Computed values

1. Ti2Pb (P63/mmc): PBEsol (remark: doubtful: the average over energy may be far from the value at the Fermi level itself, and can even change the other way) D(E) averaged from about 0.2 eV below to about 0.2 eV above E_F 0.784 states/eV per atom
2. orthorhombic HfZrC (Pmn2_1): HSE06 D(E) averaged from about 0.2 eV below to about 0.2 eV above E_F 0.454 states/eV per atom
3. δ′-NbN, (11-20) biaxial strain, ε = -0.5%: PBEsol D(E) averaged from about 0.2 eV below to about 0.2 eV above E_F 0.205 states/eV per atom, average Fermi velocity 4.815 10⁵ m/s, E_strain 1.156 meV/atom, mean in-plane stress σ_∥ (positive = tensile) -3.508 GPa
4. orthorhombic ScGe (Cmcm): LDA D(E) averaged from about 0.2 eV below to about 0.2 eV above E_F 0.498 states/eV per atom, average Fermi velocity 4.488 10⁵ m/s